First-principles data

HSE12s+SOC gives a 2D sheet of Sn$_{3}$S$_{3}$Se$_{2}$Te (space group Cm) (1 ML) (remark: doubtful) a CBM depth below vacuum of 5.40 eV.
HSE06 predicts that the (100) surface of Rb4GaI5 (space group I4) (11.2 Å film) has a CBM depth below vacuum of 1.38 eV.
r2SCAN-L predicts that a (11-20)-oriented surface of CsBrF$_{6}$ (space group R-3m) (t$_{film}$ = 11.5 Å) has a CBM depth below vacuum of 4.33 eV.
r2SCAN gives a (010)-oriented surface of Ba$_{3}$MgGe$_{2}$ (space group Ibam) (t$_{film}$ = 23.0 Å) a CBM depth below vacuum of 1.68 eV.
r2SCAN+D3(BJ) predicts that a sheet of In2SeS (space group P63mc) (2 layers) has a CBM depth below vacuum of 4.37 eV.
MVS predicts that a film with its surfaces parallel to the (001) planes of BaCaSn (thickness: approx. 10 Å) has a CBM depth below vacuum of 1.58 eV.
TM predicts that a 2D sheet of SiTe$_{2}$ has a CBM depth below vacuum of 3.61 eV.
HSE06 predicts that the (11-20) surface of LuAgTe2 (space group P-3m1) (10.6 Å film) has a CBM depth below vacuum of 3.88 eV.
LDA predicts that a (11-20)-oriented surface of ordered In$_{0.2}$Al$_{0.8}$As$_{0.8}$Sb$_{0.2}$ (space group R3m) (t$_{film}$ = 4.1 Å) has a CBM depth below vacuum of 3.78 eV.
SG4 predicts that a (010)-oriented surface of Cs$_{2}$PbZn$_{2}$S$_{4}$ (space group C2/m) (t$_{film}$ = 8.1 Å) has a CBM depth below vacuum of 2.22 eV.
optB88-vdW gives the (010) surface of Sr2SbSnP (space group P21/m) (17.6 Å film) a CBM depth below vacuum of 3.57 eV.
r2SCAN-L predicts that a 2D sheet of Mo$_{3}$S$_{5}$Te (space group Cm) (1 ML) (remark: doubtful) has a CBM depth below vacuum of 3.66 eV.
vdW-DF3-opt2 predicts that a film with its surfaces parallel to the (100) planes of BaZrN$_{2}$ (thickness ≈ 10 Å, Pb substituted for the outermost Ba) has a CBM depth below vacuum of 3.00 eV.
vdW-DF-cx predicts that a (010)-oriented surface of ordered Mg$_{0.5}$Cd$_{0.5}$S$_{0.5}$Se$_{0.5}$ (space group Pmc2$_{1}$) (t$_{film}$ = 21.5 Å) has a CBM depth below vacuum of 4.47 eV.
LDA predicts that the (101) surface of tetragonal scheelite BiVO4 (space group I41/a) (14.0 Å film) has a CBM depth below vacuum of 4.02 eV.
SG4 gives the (010) surface of CoPS (space group P21/c) (5.3 Å film) a CBM depth below vacuum of 4.74 eV.
PBEsol predicts that a (001)-oriented surface of ScWN$_{3}$ (space group P2$_{1}$/m) (t$_{film}$ = 7.5 Å) has a CBM depth below vacuum of 3.50 eV.
r2SCAN+D3(BJ)-ATM predicts that a (11-20)-oriented surface of ordered Ba$_{2}$Si$_{0.5}$Ge$_{0.5}$ (space group R-3m) (t$_{film}$ = 11.1 Å) has a CBM depth below vacuum of 2.20 eV.
N12 predicts that a (001)-oriented surface of ReO3-type CaZrF$_{6}$ (t$_{film}$ = 8.5 Å) has a CBM depth below vacuum of 2.98 eV.
r2SCAN+rVV10 predicts that a (010)-oriented surface of double perovskite LiLa$_{2}$ReO$_{6}$ (t$_{film}$ = 11.3 Å) has a CBM depth below vacuum of 3.66 eV.
r2SCAN+D3(BJ) gives a (100)-oriented surface of AlBP$_{2}$ (space group Pmn2$_{1}$) (t$_{film}$ = 12.1 Å) a CBM depth below vacuum of 3.84 eV.
TM predicts that a (100)-oriented surface of B$_{5}$As$_{3}$Sb$_{2}$ (space group C2) (t$_{film}$ = 7.8 Å) has a CBM depth below vacuum of 4.81 eV.
HLE16 gives a (001)-oriented surface of Ba$_{2}$Ag$_{2}$S$_{2}$Se (space group C2/m) (t$_{film}$ = 17.8 Å) a CBM depth below vacuum of 2.96 eV.
r2SCAN+D3(BJ) predicts that a sheet of Sn3PtS8 (space group R-3m) (2 layers) has a CBM depth below vacuum of 5.18 eV.